compound  case  functional  remark  Arrhenius E_des for intact molecular desorption at 250 °C [eV]  log10(A_des / s⁻¹) for molecular desorption at 250 °C  log10 of the molecular desorption rate constant in s⁻¹ at 150 °C  log10 of the molecular desorption rate constant in s⁻¹ at 250 °C  log10 of the molecular desorption rate constant in s⁻¹ at 350 °C
bare Ru(0001) slab  (cyclopentadienyl)tris(dimethylamido)hafnium adsorbed on a full inhibitor layer of benzenethiol (bound by PhSH → C6H5S* + ½ H2; 1.9 per nm²), in-plane cell area 1.57 nm²  transition-state theory on r²SCAN+rVV10  not checked against measurements; with estimated vibrations  0.80  19.1  9.5  11.4  12.6